Calculated properties

Formula, System, Method, Remark, Result
reaction AlH3(N(CH3)3)* → AlH2(N(CH3)3)* + H* on Al-terminated RuAl(100) precovered with 14.9 Al per nm², lateral cell area: 1.07 nm², harmonic transition-state theory on r²SCAN+rVV10//rev-vdW-DF2, "the same calculation in rev-vdW-DF2 missed its lab check on clean surfaces' barriers; a bond is so stretched that an adsorbate may be little more than its pieces; an adsorbed state may be short-lived; the layer is metastable; may be too fast, as any rise to the separated fragments isn't counted", log10 of the forward rate constant in s⁻¹ (200 °C) 12.3; log10 of the forward rate constant in s⁻¹ (300 °C) 12.2; log10 of the forward rate constant in s⁻¹ (400 °C) 12.2
[Ru(NH3)(OH)(H2O)4]²⁺ in aqueous solution, "octahedral, spin multiplicity 2", B3LYP-D4/C-PCM with no outer waters, -, O-H bond length of the most positive H 0.972 Å; zero-point energy 406.1 kJ/mol; coordination number of Ru 6
"B-substituted SiGe (F-43m, Ge-site dopant fraction 6.25%, dopant concentration 1.5×10²¹ cm⁻³)", "ordered alloy, periodically repeated neutral dopants, lattice constants fixed at the undoped r2SCAN values, no SOC", DFT (r2SCAN), not checked against measurements, energy of the conduction valley at L relative to the band edge (undoped host) 0.421 eV; change on doping in the energy of the conduction valley at L relative to the band edge -0.015 eV
isolated O⁰–Os⁰ atom pair, "lowest state found, head-on (180° c.m. scattering), c.m. energies", scalar-relativistic LDA, not checked against measurements, distance of closest approach (at 300 eV) 0.677 Å; distance of closest approach (at 1000 eV) 0.4819 Å; distance of closest approach (at 3000 eV) 0.3276 Å
gas-phase dissociative ionization e⁻ + AcOnBu → CH3CH2CH2CH2O⁺ (rearranged) + CH3CO + 2 e⁻, parent molecule: butyl acetate, B2GP-PLYP-D3(BJ)//ωB97X-D3(BJ), this method's mean absolute error is over its lab check's limit, thermochemical threshold energy at 0 K 10.22 eV
amorphous InGaZnO4, "O atom (neighbours Ga at 2.05 Å (which has 6 O), In at 2.11 Å (6 O), In at 2.15 Å (3 O), In at 2.25 Å (5 O); 2.14 Å from the defect) at an O vacancy (charge 0; the missing O was bonded to 3 In and 1 Ga; nearest metals In at 1.7 Å, In at 2.2 Å, Ga at 2.2 Å, In at 2.3 Å and Ga at 3.5 Å)", HSE06 ΔSCF on r²SCAN geometries, not checked against measurements; a learned potential made the glass; it may ionize in a larger cell, core-level O 1s binding-energy shift (relative to its element's mean in the defect-free film) -0.49 eV
amorphous indium-gallium oxide (1:1 In:Ga), "Ga atom (with a share of the trapped electrons; neighbours O at 1.88, 1.90 and 1.96 Å; nearest metal Ga at 2.43 Å; 3.1 Å from the defect) at interstitial H (charge -1; as a hydroxyl; nearest metals Ga at 2.4 Å, In at 2.6 Å, Ga at 2.9 Å, Ga at 3.0 Å and Ga at 3.1 Å)", LAK on r²SCAN geometries, "such values missed their lab check; a learned potential made the glass; metals trap two of the electrons, and in HSE06 such forms are almost never as stable as charge +1; includes a lasting rearrangement of the glass", quadrupole coupling C_Q of ⁷¹Ga -31.1 MHz; field-gradient asymmetry η 0.25
hydrogen-passivated silicon (111) surface, "reaction Si3H8(g) + H* → SiH3* + Si2H6(g) (exchange with a surface group; the molecule's Si atom gives one of its own H atoms to the leaving group, and takes the surface's) at a surface Si atom, lateral cell area of 1.15 nm²", r²SCAN+rVV10, not checked against measurements, "adsorption energy before reaction (negative if bound) -0.28 eV; reaction energy (from the separated reactants to the separated products) -0.24 eV; reaction energy (from the separated reactants to the adsorbed products, before desorption) -0.48 eV; desorption energy of the gaseous product 0.24 eV"